DFT results

N12 run on Cs2Mg2KTlTe4 (Cm), +4.5% [100]/[010] shear strain finished: hole conductivity effective mass (directional harmonic mean) = 0.757 m0
r2SCAN meta-GGA run on Pb2ScBiO6 (Fm-3m), cell parameters taken from Pb2ScNbO6 (remark: doubtful) finished: hole conductivity effective mass (directional harmonic mean) = 0.888 m0
DFT-LDA run on C8H18N2Te4 (C2/m), external pressure of 1 GPa finished: hole conductivity effective mass (directional harmonic mean) = 4.044 m0
mTASK run on CdHgS2 (Pna21) finished: hole conductivity effective mass (directional harmonic mean) = 0.383 m0
rSCAN run on C6H3I2NSe3 (P-1) finished: hole conductivity effective mass (directional harmonic mean) = 2.045 m0
r²SCAN+rVV10 run on bromine (Br) (Cmce) finished: hole conductivity effective mass (directional harmonic mean) = 2.830 m0
rev-vdW-DF2 run on Cl (Cmce), +0.75% uniaxial strain along [100] finished: hole conductivity effective mass (directional harmonic mean) = 3.515 m0, strain energy Es = -0.015 meV/atom, uniaxial normal stress (compression negative) = 0.114 GPa
SOGGA run on Kr (P63/mmc) (remark: doubtful) finished: hole conductivity effective mass (directional harmonic mean) = 3.217 m0
GLLB-SC run on CB4Cl6O (R3m), +4.5% [11-20]/[0001] shear strain (remark: doubtful) finished: hole conductivity effective mass (directional harmonic mean) = 5.156 m0
LMBJ run on Y2ScInN4 (Cmmm) finished: hole conductivity effective mass (directional harmonic mean) = 0.494 m0
HSE06+D3(BJ) run on CSe2 (Pbcn), at 6 GPa (remark: doubtful) finished: hole conductivity effective mass (directional harmonic mean) = 0.332 m0
GLLB-SC run on Ga5Al3Te3Se5 (P3m1), external pressure of 0.5 GPa finished: hole conductivity effective mass (directional harmonic mean) = 0.299 m0
rev-vdW-DF2 run on Lu2ScAlO6 (C2/m) finished: hole conductivity effective mass (directional harmonic mean) = 1.235 m0
DFT-LDA run on KLiNb2O6 (Amm2) finished: hole conductivity effective mass (directional harmonic mean) = 1.564 m0
r2SCAN meta-GGA run on In2PbZnCl6 (R-3) finished: hole conductivity effective mass (directional harmonic mean) = 1.803 m0
r²SCAN+rVV10 run on C18H14O2S2 (P-1) finished: hole conductivity effective mass (directional harmonic mean) = 1.513 m0